BiSbSe2Te (space group R3m, rhombohedral), titanium at the antimony position (Ti_Sb), 25% Ti by r2SCAN+D3(BJ) => net spin moment of the cell 1 μB, largest spin moment on one atom 0.847 μB
Bi2S3Sb6Te9 (space group Pm, monoclinic) by CAM-B3LYP => computed band gap 3.10 eV